First-principles data

r²SCAN predicts that SrAu6Bi2 [Immm] has an absorption cross section per unit volume of a small sphere in water from 400 to 700 nm of 14 μm²/μm³ and an absorption cross section per unit volume of a small sphere in water from 700 to 1350 nm of 5.6 μm²/μm³.
r²SCAN gives LaScHfIr$_{2}$ [I$\bar{4}$m2] an absorption cross section per unit volume of a small sphere in water from 400 to 700 nm of 15 μm²/μm³ and an absorption cross section per unit volume of a small sphere in water from 700 to 1350 nm of 5.7 μm²/μm³.
r²SCAN predicts that Hf2Ge [P-62m] has an absorption cross section per unit volume of a small sphere in water from 400 to 700 nm of 16 μm²/μm³ and an absorption cross section per unit volume of a small sphere in water from 700 to 1350 nm of 3.7 μm²/μm³.
r²SCAN gives Y$_{2}$MgAg$_{4}$Al$_{3}$ [P$\bar{4}$m2] an absorption cross section per unit volume of a small sphere in water from 400 to 700 nm of 29 μm²/μm³ and an absorption cross section per unit volume of a small sphere in water from 700 to 1350 nm of 4.1 μm²/μm³.
r2SCAN+rVV10 predicts that In3Te2Se [I4/mmm] has an absorption cross section per unit volume of a small sphere in water from 400 to 700 nm of 8.9 μm²/μm³ and an absorption cross section per unit volume of a small sphere in water from 700 to 1350 nm of 18 μm²/μm³.
r²SCAN predicts that La3PdO [Pnma] has an absorption cross section per unit volume of a small sphere in water from 400 to 700 nm of 28 μm²/μm³ and an absorption cross section per unit volume of a small sphere in water from 700 to 1350 nm of 5.7 μm²/μm³.
r²SCAN gives Mg$_{2}$Pd$_{3}$Al$_{5}$ [Cmc2$_{1}$] an absorption cross section per unit volume of a small sphere in water from 400 to 700 nm of 16 μm²/μm³ and an absorption cross section per unit volume of a small sphere in water from 700 to 1350 nm of 3.8 μm²/μm³.
r²SCAN gives Sc$_{3}$HfZr$_{2}$ [Pmmn] an absorption cross section per unit volume of a small sphere in water from 400 to 700 nm of 20 μm²/μm³ and an absorption cross section per unit volume of a small sphere in water from 700 to 1350 nm of 5.0 μm²/μm³.
r²SCAN predicts that LaMg$_{2}$Ni$_{9}$ [R$\bar{3}$m] has an absorption cross section per unit volume of a small sphere in water from 400 to 700 nm of 17 μm²/μm³ and an absorption cross section per unit volume of a small sphere in water from 700 to 1350 nm of 4.0 μm²/μm³.
r²SCAN gives HfPdAgAl [F$\bar{4}$3m] an absorption cross section per unit volume of a small sphere in water from 400 to 700 nm of 17 μm²/μm³ and an absorption cross section per unit volume of a small sphere in water from 700 to 1350 nm of 5.3 μm²/μm³.
r²SCAN predicts that Y$_{2}$Pd$_{3}$AuGe$_{4}$ [P$\bar{4}$m2] has an absorption cross section per unit volume of a small sphere in water from 400 to 700 nm of 22 μm²/μm³ and an absorption cross section per unit volume of a small sphere in water from 700 to 1350 nm of 6.0 μm²/μm³.
r²SCAN predicts that VMnNi2 [P4/mmm] has an absorption cross section per unit volume of a small sphere in water from 400 to 700 nm of 8.7 μm²/μm³ and an absorption cross section per unit volume of a small sphere in water from 700 to 1350 nm of 2.4 μm²/μm³.